DFT results

Calculations on an In atom (bonded to 5 O; to 6 O without the defect; 2.26 Å from the defect) at an O vacancy (charge +2; the missing O was bonded to 3 In; nearest metals In at 2.3 Å, In at 2.5 Å, In at 3.2 Å, In at 3.6 Å and In at 3.7 Å) in amorphous In-Zn oxide (In:Zn = 5:1) with LAK on r²SCAN geometries (remark: such values missed their lab check, which had only other elements; a learned potential made the glass; includes a lasting rearrangement of the glass) yield a ¹¹⁵In C_Q of 292 MHz. With DFT (r2SCAN), we obtain for an In atom (bonded to 5 O; 3.58 Å from the defect) at an O vacancy holding one H (charge -1; as H on metal; the missing O was bonded to 3 In and 1 Zn; nearest metals In at 1.7 Å, Zn at 1.7 Å, In at 2.1 Å, In at 2.5 Å and Ga at 3.6 Å) in InGaZnO4 (amorphous) (remark: such values missed their lab check, which had only other elements; a learned potential made the glass; it may ionize in a larger cell; metals trap two of the electrons, and in HSE06 such forms are almost never as stable as charge +1) a ¹¹⁵In C_Q of 221 MHz and an EFG asymmetry parameter η of 0.47.